First-principles data

* (101)-oriented α-cristobalite SiO2 with 4.9 single surface silanol groups per square nanometer, etch step (*O)SiF3 + HF(g) + H2O(g) → *OH + H2O(g) + SiF4(g) (HF breaking the last Si-O back bond, with H2O as the proton's relay), in-plane cell area of 1.63 nm²: HSE06-D3(BJ)//r2SCAN+rVV10 computed energy gap Eg of the thin slab with its surface states prior to the reaction 7.75 eV, E_HOMO − E_vac of the slab before reaction -9.21 eV, pre-reaction lowest unoccupied energy level of the slab with respect to vacuum -1.46 eV, computed thin-slab band gap including surface states after the reaction step and removal of any gaseous product 7.63 eV, highest occupied energy level of the slab relative to vacuum after the reaction step and removal of any gaseous product -9.02 eV, slab LUMO energy vs. vacuum after reaction, with any gas-phase product removed -1.39 eV
* β-Si3N4(0001) with 6.0 NH2 and 6.0 NH per nm², reaction N-H* + SnMe4 → N-SnMe3* + CH4 (first ligand exchange), 1.50 nm² cell: HSE06-D3(BJ)//r2SCAN+rVV10 computed initial band gap Eg of the thin slab with its surface states 4.14 eV, E_HOMO − E_vac of the slab before the reaction step -4.87 eV, lowest unoccupied energy level of the starting slab with respect to vacuum -0.73 eV, computed band gap of the thin slab at the transition state (surface states included) 3.92 eV, computed thin-slab band gap including surface states after the reaction and removal of any gaseous product 4.04 eV, highest occupied level of the slab relative to the vacuum level after the reaction and removal of any gaseous product -4.89 eV